Computed values

Task: estimate the r2SCAN result for GaLaCa [Cmcm, No. 63].
Answer: reflectance (450 nm) 54 %, reflectance (550 nm) 50 %, reflectance (633 nm) 52 % and reflectance (650 nm) 52 %

Q: What does r2SCAN give for Zn4RhSr [Pmma, No. 51]?
A: The reflectance (450 nm) is 49 %, the reflectance (550 nm) is 62 %, the reflectance (633 nm) is 65 % and the reflectance (650 nm) is 65 %.

Task: estimate the r2SCAN result for Rh2SbTe [P-6m2, No. 187].
Answer: reflectance (450 nm) 43 %, reflectance (550 nm) 51 %, reflectance (633 nm) 56 % and reflectance (650 nm) 58 %

Task: estimate the r2SCAN+rVV10 result for SnAuLaS [R-3m, No. 166].
Answer: reflectance (450 nm) 48 %, reflectance (550 nm) 42 %, reflectance (633 nm) 44 % and reflectance (650 nm) 43 %

Q: What does r2SCAN give for AlGa4Mg2Ba [R-3m, No. 166]?
A: The reflectance (450 nm) is 73 %, the reflectance (550 nm) is 74 %, the reflectance (633 nm) is 72 % and the reflectance (650 nm) is 72 %.

Q: What does r2SCAN give for Ga8In3Ca3 [Immm, No. 71]?
A: The reflectance (450 nm) is 66 %, the reflectance (550 nm) is 65 %, the reflectance (633 nm) is 65 % and the reflectance (650 nm) is 65 %.

Task: estimate the r2SCAN result for TaSc2Ca3N6 [C2/m, No. 12].
Answer: reflectance (450 nm) 30 %, reflectance (550 nm) 27 %, reflectance (633 nm) 24 % and reflectance (650 nm) 23 %

Q: What does r2SCAN give for Al2V3N [P4_132, No. 213]?
A: The reflectance (450 nm) is 50 %, the reflectance (550 nm) is 49 %, the reflectance (633 nm) is 48 % and the reflectance (650 nm) is 49 %.

Q: What does r2SCAN give for CuPd4Ca2As3 [P-4m2, No. 115]?
A: The reflectance (450 nm) is 47 %, the reflectance (550 nm) is 51 %, the reflectance (633 nm) is 51 % and the reflectance (650 nm) is 50 %.

Task: estimate the r2SCAN result for NiYbH3 [Pm-3m, No. 221].
Answer: reflectance (450 nm) 34 %, reflectance (550 nm) 29 %, reflectance (633 nm) 22 % and reflectance (650 nm) 20 %

Q: What does r2SCAN give for NiLaGe2 [Cmcm, No. 63]?
A: The reflectance (450 nm) is 42 %, the reflectance (550 nm) is 47 %, the reflectance (633 nm) is 47 % and the reflectance (650 nm) is 47 %.

Q: What does r2SCAN give for Pt2Y3La [Pmc2_1, No. 26]?
A: The reflectance (450 nm) is 41 %, the reflectance (550 nm) is 54 %, the reflectance (633 nm) is 56 % and the reflectance (650 nm) is 55 %.

Task: estimate the r2SCAN result for CuPd2W [R3m, No. 160].
Answer: reflectance (450 nm) 59 %, reflectance (550 nm) 59 %, reflectance (633 nm) 60 % and reflectance (650 nm) 61 %

Task: estimate the r2SCAN result for BiAgPd4 [C2/m, No. 12].
Answer: reflectance (450 nm) 53 %, reflectance (550 nm) 59 %, reflectance (633 nm) 63 % and reflectance (650 nm) 64 %

Task: estimate the r2SCAN result for Cu2Pd2Mg [C2/m, No. 12].
Answer: reflectance (450 nm) 53 %, reflectance (550 nm) 58 %, reflectance (633 nm) 60 % and reflectance (650 nm) 61 %

Task: estimate the r2SCAN result for Pt2Mg5Sr [Immm, No. 71].
Answer: reflectance (450 nm) 63 %, reflectance (550 nm) 68 %, reflectance (633 nm) 72 % and reflectance (650 nm) 72 %

Task: estimate the r2SCAN result for Ga8CuMg2 [P4/mmm, No. 123].
Answer: reflectance (450 nm) 84 %, reflectance (550 nm) 83 %, reflectance (633 nm) 84 % and reflectance (650 nm) 84 %

Task: estimate the r2SCAN result for AuCu5Pt6 [Immm, No. 71].
Answer: reflectance (450 nm) 56 %, reflectance (550 nm) 63 %, reflectance (633 nm) 68 % and reflectance (650 nm) 69 %

Task: estimate the r2SCAN result for Cu3CaS3 [R-3, No. 148].
Answer: reflectance (450 nm) 19 %, reflectance (550 nm) 14 %, reflectance (633 nm) 14 % and reflectance (650 nm) 13 %

Q: What does r2SCAN give for Mg3Sr [R-3m, No. 166]?
A: The reflectance (450 nm) is 71 %, the reflectance (550 nm) is 69 %, the reflectance (633 nm) is 71 % and the reflectance (650 nm) is 72 %.

Task: estimate the r2SCAN result for Pt [I4/mmm, No. 139].
Answer: reflectance (450 nm) 69 %, reflectance (550 nm) 74 %, reflectance (633 nm) 75 % and reflectance (650 nm) 76 %

Task: estimate the r2SCAN result for TiScGe4 [Amm2, No. 38].
Answer: reflectance (450 nm) 55 %, reflectance (550 nm) 56 %, reflectance (633 nm) 55 % and reflectance (650 nm) 56 %

Task: estimate the r2SCAN result for CuNi4Cr [P4/mmm, No. 123].
Answer: reflectance (450 nm) 62 %, reflectance (550 nm) 61 %, reflectance (633 nm) 65 % and reflectance (650 nm) 66 %

Task: estimate the r2SCAN result for Ti4GaAl5 [P4/m].
Answer: reflectance (450 nm) 50 %, reflectance (550 nm) 51 %, reflectance (633 nm) 52 % and reflectance (650 nm) 53 %

Q: What does r2SCAN give for GaZnSrBa [F-43m, No. 216]?
A: The reflectance (450 nm) is 66 %, the reflectance (550 nm) is 65 %, the reflectance (633 nm) is 61 % and the reflectance (650 nm) is 61 %.

Q: What does r2SCAN give for GaRh2Sc6 [Immm, No. 71]?
A: The reflectance (450 nm) is 48 %, the reflectance (550 nm) is 53 %, the reflectance (633 nm) is 55 % and the reflectance (650 nm) is 55 %.

Q: What does r2SCAN give for Zn5Pd6Rh [Cmmm, No. 65]?
A: The reflectance (450 nm) is 57 %, the reflectance (550 nm) is 60 %, the reflectance (633 nm) is 63 % and the reflectance (650 nm) is 64 %.

Q: What does r2SCAN give for Ga3Zn4PdBa2 [P-4m2, No. 115]?
A: The reflectance (450 nm) is 52 %, the reflectance (550 nm) is 54 %, the reflectance (633 nm) is 61 % and the reflectance (650 nm) is 60 %.

Q: What does r2SCAN give for AuMg2Ca [Cmcm, No. 63]?
A: The reflectance (450 nm) is 70 %, the reflectance (550 nm) is 64 %, the reflectance (633 nm) is 67 % and the reflectance (650 nm) is 68 %.

Q: What does r2SCAN give for MgTaPt2 [Pmm2]?
A: The reflectance (450 nm) is 45 %, the reflectance (550 nm) is 53 %, the reflectance (633 nm) is 58 % and the reflectance (650 nm) is 58 %.

Q: What does r2SCAN give for Nb4Ta5Zr [P4/mmm, No. 123]?
A: The reflectance (450 nm) is 47 %, the reflectance (550 nm) is 45 %, the reflectance (633 nm) is 56 % and the reflectance (650 nm) is 59 %.

Task: estimate the r2SCAN result for Al4La3Si4 [Immm, No. 71].
Answer: reflectance (450 nm) 49 %, reflectance (550 nm) 51 %, reflectance (633 nm) 57 % and reflectance (650 nm) 59 %